Simulation summary

We ran r²SCAN molecular dynamics on a recoiling N atom in Si2N2O (sinoite structure, axes c < b < a, bonded to 3 Si, 200-atom cell at 0 K, kicked along [-0.36 -1 0.1], 69° from pointing at a bonded neighbour, on a line that passes 0.2 Å from the O atom 4.1 Å ahead, one trajectory after a recoil of 17.2 eV) and found that its time of the highest potential energy is 53.7 fs, its distance of the struck atom from its site (at the highest potential energy) is 3.15 Å, its closest N-N approach in the cell is 2.16 Å, its closest N-O approach in the cell is 1.41 Å, its closest N-Si approach in the cell is 1.54 Å and its closest O-O approach in the cell is 2.48 Å.

When a recoiling N atom in GaN [P6_3mc, No. 186] (wurtzite structure, bonded to 4 Ga, 192-atom cell at 0 K, kicked along [-0.79 -0.21 1 -0.34], 40° from pointing at a bonded neighbour, on a line that passes 1.2 Å from the Ga atom 1.5 Å ahead, one trajectory after a recoil of 42.8 eV) is calculated with r²SCAN molecular dynamics, the time of the highest potential energy is 104.8 fs, the distance of the struck atom from its site (at the highest potential energy) is 3.35 Å, the closest Ga-Ga approach in the cell is 2.17 Å, the closest Ga-N approach in the cell is 1.18 Å and the closest N-N approach in the cell is 1.08 Å.